At the DFT-PBEsol level, graphite (carbon) [#194] (remark: doubtful: it includes the strain energy of another functional's geometry) shows a ΔE relative to R-3m (form 1) of -1.89 meV/atom.